Computed values

* tetragonal CoIrMo2(110) slab [P4/mmm], 7.6 Å film: HSE06 hybrid DFT theoretical band gap 0.00 eV
* orthorhombic SnGaPtBaGe [Aem2]: HSE12s theoretical band gap 0.00 eV